Computed values

| crystal | case | theory | remark | result |
|---|---|---|---|---|
| amorphous SiO2 with 1.4 free OH per nm² | etch step (*O)3SiF + HF(g) + NH3(g) → (*O)2SiF2 + *OH + NH3(g) (HF breaking the Si-O back bond, with NH3 as the proton's relay), at the Si that starts bonded to F at 1.58, O at 1.63, O at 1.63 and O at 1.65 Å, whose 1.65 Å bond breaks, 1.45 nm² cell | r²SCAN+rVV10 | one patch of a glass that a learned potential made; one site of one small amorphous model; the surface is metastable, as it has a lower form | interatomic distance between the newly bonded Si and F atoms in the product 1.58 Å; interatomic distance between the newly bonded O and H atoms in the product 0.96 Å |
| (NH₂ + H)/Si(100)-(2×1) (one pair on each dimer, every NH₂ on the same side of the row) | etch step (*Si)2(*SiH)Si(NH2) + HF(g) → (*Si)(*SiH)SiF(NH2) + *SiH (HF breaking the Si-Si back bond), 1.18 nm² cell | r²SCAN+rVV10 | - | interatomic distance between the newly bonded Si and F atoms in the product 1.62 Å; interatomic distance between the newly bonded Si and H atoms in the product 1.49 Å |